- CoPd (Pmma), at 20 GPa: HSE06 calculated band gap 0.00 eV [expt.: Pd0.5Co0.5 (alloy) at ambient pressure: band gap = 0 eV (metallic, no gap)]
- Cd3HgSe4 (R3m), on the lattice of HgCd3S4: PBEsol+D3(BJ) calculated direct gap Eg,dir 0.378 eV